formula; space group; method; bulk modulus [GPa]
tetragonal CuIrCa₂C; P4/mmm; HSE06; 79
tetragonal PtMo₂Ti₂; I4/mmm; PBEsol; 220
trigonal Ga₃NPSb; P3m1; HSEsol; 87
monoclinic Sn₂WZrS₈; C2/m; PBEsol; 34
monoclinic Sc₆As₂PSe₃; C2/m; PET-MAD-S 1.6 (machine-learned potential); 85
hexagonal CoIrV; P6₃/mmc; HSE06; 320
monoclinic AlInSc₂N₄; C2/m; PET-OMat-S (machine-learned potential); 193
NiAlGe; P4/nmm; PBEsol; 128
rhombohedral CrInO₂; R-3m; PBEsol; 135
trigonal Ga₆PAs₅; P3m1; PET-MAD-S 1.6+D3(BJ) (machine-learned potential); 69
tetragonal Be₂Li₂PAs; P4mm; PBEsol; 60
trigonal Al₃InN₂As₂; P3m1; HSE12s; 108
orthorhombic AlCuAu₂; Cmmm; PET-OMat-S (machine-learned potential); 129
rhombohedral In₃GaAs₃Bi; R3m; PBEsol; 52
LuAu2AgGa2; P-3m1; MACE-MPA-0 (machine-learned potential); 86
orthorhombic Pt₂Pd₄Ge₃; Amm2; PET-OMat-S (machine-learned potential); 160